Ca₃RhGa₃ (C2/m) by r2SCAN -> unscreened free-carrier plasma energy ħω_p 2.83 eV, unscreened plasma energy (minimum over polarisation directions) 1.87 eV, lowest-energy plasmon 12.50 eV, quasi-static Q_LSPR (−ε1/ε2) at 633 nm 0.32, fraction of incident sunlight absorbed by an opaque specimen 42 %, luminous transmittance of a 10 nm thick film 32 %
Mn2CrGa (P4/mmm) by r2SCAN -> unscreened free-carrier plasma energy ħω_p 4.73 eV, unscreened plasma energy (minimum over polarisation directions) 4.10 eV, lowest-energy plasmon 14.91 eV, quasi-static Q_LSPR (−ε1/ε2) at 633 nm 0.07, fraction of incident sunlight absorbed by an opaque specimen 44 %, luminous transmittance of a 10 nm thick film 33 %
Tl4N2Br5 (C2/m) by r2SCAN+rVV10 -> unscreened free-carrier plasma energy ħω_p 1.26 eV, unscreened plasma energy (minimum over polarisation directions) 0.44 eV, lowest-energy plasmon 8.43 eV, fraction of incident sunlight absorbed by an opaque specimen 82 %, luminous transmittance of a 10 nm thick film 84 %, hyperbolic spectral bandwidth Δ(ħω) 0.41 eV
LaYPt₄In₂ (P-6m2) by r2SCAN -> unscreened free-carrier plasma energy ħω_p 4.51 eV, unscreened plasma energy (minimum over polarisation directions) 3.62 eV, lowest-energy plasmon 12.11 eV, quasi-static Q_LSPR (−ε1/ε2) at 633 nm 0.37, fraction of incident sunlight absorbed by an opaque specimen 39 %, luminous transmittance of a 10 nm thick film 38 %